Computed values

When parallel-stacked bilayer GaSe halfway between the AbbA BccB and AbbA CaaC stackings (site order bottom to top, uppercase = anion, symmetric double-gate doping, T_el = 300 K, fixed ions) is calculated with r2SCAN+rVV10 (remark: not checked against measurements), the electronic free energy relative to AbbA BccB stacking with 3×10¹³ holes per cm² is 14.36 meV per unit cell, the electronic free energy relative to AbbA BccB stacking with 1×10¹³ holes per cm² is 14.04 meV per unit cell, the electronic free energy relative to AbbA BccB stacking with 0.3×10¹³ holes per cm² is 13.85 meV per unit cell, the electronic free energy relative to AbbA BccB stacking with no carriers is 13.77 meV per unit cell, the electronic free energy relative to AbbA BccB stacking with 0.3×10¹³ electrons per cm² is 13.80 meV per unit cell and the electronic free energy relative to AbbA BccB stacking with 1×10¹³ electrons per cm² is 13.87 meV per unit cell.